DFT (PBEsol) predicts that interstitial Si in cubic Y2O3 (space group Ia-3) (in the lowest form on its migration path) (remark: a rival form or path lies close; not checked against measurements) has a lowest principal value of the elastic dipole (positive if it expands the crystal) (charge 0) of 7.1 eV, a middle principal value of the elastic dipole (positive if it expands the crystal) (charge 0) of 15.2 eV and a highest principal value of the elastic dipole (positive if it expands the crystal) (charge 0) of 21.5 eV. HSE06 hybrid DFT predicts that Ti on Hf's site next to a vacancy of O in HfSiO4 (space group I41/amd) (in its lowest form at each charge) (remark: not checked against measurements) has a lowest principal value of the elastic dipole (positive if it expands the crystal) (charge +2, Fermi level at the valence band top) of -14.7 eV, a middle principal value of the elastic dipole (positive if it expands the crystal) (charge +2, Fermi level at the valence band top) of -5.9 eV and a highest principal value of the elastic dipole (positive if it expands the crystal) (charge +2, Fermi level at the valence band top) of 6.5 eV. HSE06 hybrid DFT gives the Ga-S pair (Ga_Si–S_Si) in c-Si (in its lowest form at each charge) a lowest principal value of the elastic dipole (positive if it expands the crystal) (charge 0) of -1.0 eV, a middle principal value of the elastic dipole (positive if it expands the crystal) (charge 0) of 2.3 eV and a highest principal value of the elastic dipole (positive if it expands the crystal) (charge 0) of 2.3 eV. r2SCAN meta-GGA gives the Ta-vacancy pair (Ta_Hf–V_Hf) in ordered Hf₀.₅Zr₀.₅O₂ (space group Pc, No. 7) (an ordered alloy, in its lowest form at each charge) (remark: not checked against measurements) a lowest principal value of the elastic dipole (positive if it expands the crystal) (charge -1, Fermi level at the valence band top) of -7.3 eV, a middle principal value of the elastic dipole (positive if it expands the crystal) (charge -1, Fermi level at the valence band top) of 0.3 eV and a highest principal value of the elastic dipole (positive if it expands the crystal) (charge -1, Fermi level at the valence band top) of 7.1 eV. HSEsol predicts that the Lu-Li pair (Lu_Hf–Liᵢ) in monoclinic HfO₂ (space group P2₁/c, No. 14) (in its lowest form at each charge) (remark: not checked against measurements) has a lowest principal value of the elastic dipole (positive if it expands the crystal) (charge 0) of 4.0 eV, a middle principal value of the elastic dipole (positive if it expands the crystal) (charge 0) of 8.2 eV and a highest principal value of the elastic dipole (positive if it expands the crystal) (charge 0) of 13.6 eV. DD-r2SCAN gives the Al-Cl pair (Al_Si–Cl_C) in 4H-SiC (space group P6₃mc, No. 186) (in its lowest form at each charge) (remark: not checked against measurements) a lowest principal value of the elastic dipole (positive if it expands the crystal) (charge +1, Fermi level at the valence band top) of 12.8 eV, a middle principal value of the elastic dipole (positive if it expands the crystal) (charge +1, Fermi level at the valence band top) of 22.6 eV and a highest principal value of the elastic dipole (positive if it expands the crystal) (charge +1, Fermi level at the valence band top) of 25.0 eV. r2SCAN meta-GGA gives the Cl-Zn pair (Cl_O–Zn_Al) in corundum (Al₂O₃) (in its lowest form at each charge) (remark: the supercell may bias an open shell's anisotropy; not checked against measurements) a lowest principal value of the elastic dipole (positive if it expands the crystal) (charge +1, Fermi level at the valence band top) of 21.7 eV, a middle principal value of the elastic dipole (positive if it expands the crystal) (charge +1, Fermi level at the valence band top) of 24.6 eV and a highest principal value of the elastic dipole (positive if it expands the crystal) (charge +1, Fermi level at the valence band top) of 34.6 eV. r2SCAN meta-GGA gives the B-Be pair (B_Ga–Be_Ga) in wurtzite GaN (space group P6₃mc, No. 186) (in its lowest form at each charge) (remark: the pair may not be bound; not checked against measurements) a lowest principal value of the elastic dipole (positive if it expands the crystal) (charge -1, Fermi level at the valence band top) of -26.4 eV, a middle principal value of the elastic dipole (positive if it expands the crystal) (charge -1, Fermi level at the valence band top) of -25.4 eV and a highest principal value of the elastic dipole (positive if it expands the crystal) (charge -1, Fermi level at the valence band top) of -21.1 eV. HSE06 hybrid DFT gives the B-Na pair (B_Si–Naᵢ) in α-quartz SiO₂ (space group P3₂21, No. 154) (in its lowest form at each charge) (remark: the supercell may bias an open shell's anisotropy; not checked against measurements) a lowest principal value of the elastic dipole (positive if it expands the crystal) (charge +1, Fermi level at the valence band top) of -4.7 eV, a middle principal value of the elastic dipole (positive if it expands the crystal) (charge +1, Fermi level at the valence band top) of -2.1 eV and a highest principal value of the elastic dipole (positive if it expands the crystal) (charge +1, Fermi level at the valence band top) of 10.0 eV. DD-r2SCAN predicts that a vanadium substitutional on Zr in monoclinic ZrO₂ (in its lowest form at each charge) (remark: not checked against measurements) has a lowest principal value of the elastic dipole (positive if it expands the crystal) (charge +1, Fermi level at the valence band top) of -15.7 eV, a middle principal value of the elastic dipole (positive if it expands the crystal) (charge +1, Fermi level at the valence band top) of -6.1 eV and a highest principal value of the elastic dipole (positive if it expands the crystal) (charge +1, Fermi level at the valence band top) of 3.8 eV.